Calculated properties

| crystal | space group | case | theory | remark | magnetic moment [μB/atom] |
|---|---|---|---|---|---|
| (10-10) NbMoCo4 surface | No. 164 | thickness t = 12.1 Å | HSEsol | doubtful | 1.30 |